Calculated properties

cubic CaF2 (calcium difluoride) (Fm-3m, No. 225), mode I cleavage on (100), fluorite-type structure, symmetric cut through a split atomic plane, F-terminated on both sides by r2SCAN meta-GGA (remark: not checked against measurements; this cut was chosen for its relaxed work, and a flat one may break fewer bonds) => unrelaxed work of separation (both surfaces combined) 2.73 J m⁻², theoretical cohesive strength for rigid-block separation 19.0 GPa, crack opening at the maximum of the traction–separation curve 0.6 Å, unrelaxed cleavage energy per broken bond 0.25 eV
tetragonal SiO2 (silicon(IV) oxide) (P41212, No. 92), mode I cleavage on (101), α-cristobalite structure, cut between atomic planes 0.43 Å apart, with O outermost on both sides by r²SCAN+rVV10 on r²SCAN geometries (remark: not checked against measurements) => unrelaxed work of separation (both surfaces combined) 4.85 J m⁻², maximum traction under rigid separation (estimated at the r2SCAN peak-traction opening) 38.6 GPa
cubic BaZrO3 (barium zirconium oxide) (Pm-3m, No. 221), mode I cleavage on (110), ideal cubic perovskite, cut sharing one atomic plane between the two sides, O terminating both halves by PBEsol on rescaled r²SCAN geometries (remark: not checked against measurements; this cut was chosen for its relaxed work, and a flat one may break fewer bonds) => unrelaxed work of separation (both surfaces combined) 4.36 J m⁻², maximum traction under rigid separation (estimated at the r2SCAN peak-traction opening) 27.9 GPa